First-principles data

Formula, Space group, Case, Functional, Remark, Result
Ti₂Pt₃Ni₃, Pmmm, "uniaxially strained by +1% along [010], zero transverse strain", r2SCAN meta-GGA, "doubtful: the average over energy may be far from the value at the Fermi level itself, and can even change the other way", N(E) within ~0.2 eV of EF 0.300 states/eV per atom
1T-VSe₂, -, at 0.5 gigapascals, MS-PBEl, -, net spin moment 0.4 μB per atom
Cu₃InSn₃Bi, Pmm2, at 1.5 gigapascals, DFT (PBEsol), -, atomic volume 21 A^3/atom
Zn7CuO8, P4/mmm, -, HSE06 hybrid DFT, -, atomic volume 10 A^3/atom
Mg2PbZnSe4, Pm, -, DFT-LDA, -, atomic volume 26 A^3/atom
NbNi₂Si₃, R3m, -, RPA@r2SCAN, -, formation energy per atom -0.3 eV per atom
Ru₃RhCo₆, P3m1, +1.5% uniaxial strain parallel to [11̄00], r2SCAN meta-GGA, -, spin polarization near the Fermi level -18.36 %; max. atomic spin moment ms 2.026 Bohr magnetons
Cd2Hg2ZnSe3S2, Cm, -, GW (G₀W₀@r2SCAN), -, computed min. direct gap 0.863 eV